Computed values

- γ-cuprous bromide: PBEsol calculated smallest direct gap 0.413 eV [expt.: band gap 2.94 eV (cubic, 300 K, direct)]
- LaAl2B (P6222), uniaxial strain ε = +2% along [11-20]: PBE average volume per atom 18.9 Å³/atom
- LuMn4B3O10 (Cm): PBE+U a-axis length 7.776 Å, lattice constant b 15.58 Å, lattice parameter c 3.351 Å, cell angle beta (conventional cell) 100.2 deg
- Ge3Sb5 (P4mm): PET-MAD-S 1.6 (machine-learned potential) (remark: without LO-TO splitting) highest phonon wavenumber at q = 0 (without LO–TO splitting) 187 cm^-1
- TiPdNi2Si8 (Cmmm): r²SCAN (remark: doubtful: it includes the strain energy of another functional's geometry) ΔHf -0.23 eV atom⁻¹
- MoSi2-type Hf2Cu (I4/mmm): PET-OMat-S (machine-learned potential) (remark: without LO-TO splitting) highest phonon wavenumber at q = 0 (without LO–TO splitting) 158 cm^-1
- CdNi2O4 (Fd-3m), biaxially strained by -1.5% in the (110) plane: PBEsol magnetization M 0.28 μ_B/atom
- O3-type sodium chromium oxide, uniaxial strain ε = -1% along [1-100]: MACE-MPA-0+D3(BJ) (machine-learned potential) (remark: not the ground state; without LO-TO splitting) highest phonon wavenumber at q = 0 (without LO–TO splitting) 518 cm^-1